Computed values

At the harmonic transition-state theory on RPBE//rev-vdW-DF2 level, the reaction Pt(CH3)2(cod)* + O* → Pt(cyclo[CH2CH2CHCHCH2CHCHCH])(CH3)2* + OH* on Pt(111) (cod: 1,5-cyclooctadiene) (remark: an adsorbate's ring lies on the surface, and has nearly left its metal) shows a lg(k_rev/s⁻¹) at 300 °C, site-normalised, unit coverages of 1.4.
According to harmonic transition-state theory on RPBE//rev-vdW-DF2, the reaction SiCl3F* → SiCl3* + F* on Ni/Si-terminated NiSi(010) (axes b < a < c) (remark: only an estimate, as no saddle converged) has a lg(k_rev/s⁻¹) at 300 °C, site-normalised, unit coverages of 0.2 and a log₁₀ of the surface reaction probability per collision from the gas phase at 300 °C of -13.0.